compound  space group  system  theory  mean isomer shift against CaSnO3 or SnO2 [mm/s]
LaRhSn3  P2/m  119Sn Mössbauer spectrum  DFT-r2SCAN  1.91
In7Sn3Bi2  P2/m  119Sn Mössbauer spectrum  DFT-r2SCAN  2.82
tetragonal Sn$_{4}$CuRh$_{3}$Ca$_{2}$  P$\bar{4}$m2  119Sn Mössbauer resonance  DFT-r2SCAN  1.71
tetragonal Sn$_{3}$Ir$_{4}$Sr$_{2}$Sb  P$\bar{4}$m2  119Sn Mössbauer resonance  DFT-r2SCAN  1.58
orthorhombic Sn$_{2}$PdBa  Cmcm  119Sn Mössbauer resonance  DFT-r2SCAN  2.04
tetragonal Sn$_{4}$AlPd$_{3}$Sr$_{2}$  P$\bar{4}$m2  119Sn Mössbauer resonance  DFT-r2SCAN  1.83
monoclinic Sn$_{2}$Pt$_{2}$Ca  P2$_{1}$/m  119Sn Mössbauer resonance  DFT-r2SCAN  1.67
Sn3Te2S  C2/c  119Sn Mössbauer spectrum  r2SCAN+rVV10  3.55
cubic BiSn$_{4}$Sb$_{3}$  Pm$\bar{3}$m  119Sn Mössbauer resonance  r2SCAN+rVV10  2.54
RhPt3Sn4  P2/m  119Sn Mössbauer spectrum  DFT-r2SCAN  1.76
monoclinic NiSn$_{3}$P$_{4}$O$_{16}$  Pm  119Sn Mössbauer resonance  DFT-r2SCAN  1.51
tetragonal Sn$_{3}$Sc$_{7}$N$_{2}$  I4/mmm  119Sn Mössbauer resonance  DFT-r2SCAN  1.71
orthorhombic Sn$_{4}$ZnBa  Cmcm  119Sn Mössbauer resonance  DFT-r2SCAN  2.25
trigonal Sn$_{2}$Hf$_{3}$ScC$_{2}$  P3m1  119Sn Mössbauer resonance  DFT-r2SCAN  2.07
CaPdSn4  Cmmm  119Sn Mössbauer spectrum  DFT-r2SCAN  2.30
orthorhombic Sn$_{4}$AgNiSr$_{2}$  Amm2  119Sn Mössbauer resonance  DFT-r2SCAN  1.99